Computed values

We ran DFT (PBEsol) on BaRh2GeAs (space group I4mm) (+3% biaxial strain in the (001) plane, other dimensions held) and found that its density of states N(E) averaged over approximately EF ± 0.2 eV is 0.572 states/eV per atom, its elastic strain energy is 24.60 meV/atom and its ⟨σ∥⟩ (tension positive) is 5.687 GPa.
We ran DFT (LDA) on rhombohedral AsAuBa2 (space group R-3m) and found that its volume is 34.4 Å³/atom.